{"formula": "monoclinic GeSi9C2", "sg": "Pm", "xc": "PBEsol", "unit-cell edge length a [Å]": 6.270, "cell length b [Å]": 3.553, "unit-cell parameter c [Å]": 8.772}
{"formula": "half-Heusler ScNiSb", "case": "substitutional gold on the nickel site (Au_Ni), 1 in 8", "xc": "PBE", "unit-cell edge length a [Å]": 6.172, "mean dopant-site bond length (CN = 8) [Å]": 2.779, "volume change per atom [%]": 2.609}